Calculated properties

HSEsol predicts that tetragonal K2LaReN4 (I-4, No. 82) has a theoretical Eg (direct) of 2.985 eV.